DFT results

Q: What does rigid-ion Morse (force field) give for Mg$_{4}$Zn$_{3}$O$_{7}$ (R$\bar{3}$m, No. 166) (ordered R$\bar{3}$m structure with 29% unlike-atom pairs)?
A: The energy relative to the R$\bar{3}$m ordering with 14% unlike pairs is -0.136 meV per atom.